Compound	Space group	System	Functional	Remark	Result
monoclinic Mo1 O6 Sr3	P21/c, monoclinic	ε_biax = -2% in the (100) plane	CHGNet 0.3.0 (machine-learned potential)	-	strain energy 3.870 meV atom⁻¹; avg. in-plane stress (+ = tension) -1.922 GPa
In4SnSb2Se	Ama2	-	GGA-PBEsol	-	V/N 33.7 Å3/atom
rhombohedral Ca4 Co3 Ir3 Pb2	R-3m, rhombohedral	-	DFT-LDA	-	average DOS within approximately ±0.4 eV of the Fermi level 1.079 states/eV per atom; spin polarisation near the Fermi level -36.64 %; maximum local spin moment 1.323 μB
tetragonal Co3 Fe2 Mn5	P4/mmm, tetragonal	ε_biax = +1% in the (100) plane	GGA-PBEsol	-	calculated bandgap 0.00 eV
orthorhombic ordered Rb0.8Cs0.2I	Immm, orthorhombic	-	GGA-PBEsol	-	lowest optical phonon frequency at Γ (imaginary shown as negative) 20.41 cm^-1
orthorhombic S2 Sn1 Zn1	Pmmm, orthorhombic	-	r²SCAN	-	formation enthalpy -0.47 eV per atom
cubic B1 Cd2 Pd6	Fm-3m, cubic	-	DFT-LDA	-	average DOS within approximately ±0.2 eV of the Fermi level 0.311 states/eV per atom
Na2MnSnSe4	I-4	-2.4% uniaxial strain along [001]	PET-OMat-S (machine-learned potential)	doubtful: it relaxed to a cell whose proportions differ from the given one's by over 8%	V/N 29.9 Å3/atom
LiVTe2	P-3m1	-	MGGAC	-	average DOS within approximately ±0.4 eV of the Fermi level 0.587 states/eV per atom
tetragonal ordered PbTe0.5S0.5	P4/mmm, tetragonal	-	PET-OMAD-S (machine-learned potential)	-	formation enthalpy -0.38 eV per atom
CaTiF5	C2/c	-	GGA-PBEsol	-	bulk modulus 76 GPa
orthorhombic Al6 Co5	Immm, orthorhombic	-	MEAM (force field)	-	bulk modulus 144 GPa